{"compound": "H-saturated Ge(100)-2×1 (two H per dimer, one on each Ge)", "system": "band of the Ge-H stretch of GeH bonded to three Ge (one mode per cell) at the reacting site before the step Ge-H* + Hf(NEtMe)4 → Ge-NEtMe* + HfH(NEtMe)3, 1.3 nm² cell", "method": "PBEsol", "remark": "not checked against measurements; rough, from few k-points", "integrated IR absorption intensity per cell, summed over both in-plane polarisations [km/mol]": 38}
{"compound": "bare rutile GeO2(110)", "system": "ordered monolayer of the phosphonic acid C18H39O3P (R-PO(OH)2 → RPO3H* + H*, R = octadecyl, H* on a surface anion), 4.2 molecules per nm², 3 per cell", "method": "optB88-vdW on rev-vdW-DF2 geometries", "remark": "this kind of calculation missed its lab check; sensitive to the slab's thickness; such changes were mostly too negative; not every molecule is bonded to the surface; protons moved, so the layer isn't quite the equation's product", "ΔΦ (vacuum level shift, no band bending) [eV]": -2.70}